Simulation summary

Compound	Space group	Theory	r2SCAN+U-derived photon energy of Mn(II) emission [eV]
barium zinc bromide BaZnBr$_4$	I4$_1$/a	r²SCAN+U, scaled to measurement	2.36